Computed values

| formula | symmetry | system | functional | lowest E_f(Ge_Hf + Hf_Ge) [eV] |
|---|---|---|---|---|
| Sr2HfGeO6 | I4/m | elements: Ge and Hf | HSE | 1.17 |